Computed values

Rb₂PbCdCl₆ (space group P4/mmm), pressure: 4.5 GPa; PBEsol; volume strain ε_V: -11.36 %